formula & space group & case & functional & remark & interaction energy of the pair (negative for attraction) [eV] \\
\hline
La3NiInSbS6 & P1 & far pair & r²SCAN+rVV10 & doubtful: the reference from which the result counts may be unsound & -1.573 \\
monoclinic Sn$_2$Ge$_2$AsO$_7$ & Cm, monoclinic & middle dopant pair & PBEsol+D3 & doubtful: it includes the strain energy of another functional's geometry & -1.837 \\
triclinic Ge$_8$Ru$_2$AsP$_7$ & P1, triclinic & widely separated impurity pair & rev-vdW-DF2 & doubtful: it includes the strain energy of another functional's geometry & 0.026 \\
monoclinic In$_8$PoS$_7$Se$_4$ & Cm, monoclinic & near configuration & GGA-PBEsol & - & 0.366 \\
triclinic Sn$_3$ZrS$_5$BrTe$_2$ & P1, triclinic & middle dopant pair & GGA-PBEsol & doubtful: the reference from which the result counts may be unsound & -0.157 \\
orthorhombic In$_7$MgAu$_4$ & Immm, orthorhombic & near configuration & PET-MAD-S 1.6 (machine-learned potential) & - & 0.130 \\
orthorhombic Al$_{16}$WPd$_7$ & Fmmm, orthorhombic & near configuration & HSE03 & doubtful: it includes the strain energy of another functional's geometry & -0.716 \\
triclinic Hg$_2$Cd$_4$Mg$_2$AsTe$_7$ & P1, triclinic & middle dopant pair & DFT-LDA & doubtful: it includes the strain energy of another functional's geometry & -0.013 \\
monoclinic ScMg$_{11}$B$_4$N$_{12}$ & Cm, monoclinic & widely separated impurity pair & optPBE-vdW & doubtful: it includes the strain energy of another functional's geometry & -0.053 \\
Ba3AlSb2SO8 & P-1 & close pair & HSE & doubtful: it includes the strain energy of another functional's geometry & -0.717 \\
orthorhombic ZnNb$_6$BaO$_9$ & Pmm2, orthorhombic & middle dopant pair & HSE & doubtful: it includes the strain energy of another functional's geometry & 0.182 \\
monoclinic GaZn$_7$Pd$_4$La & Cm, monoclinic & near configuration & HSEsol & doubtful: it includes the strain energy of another functional's geometry & -0.089 \\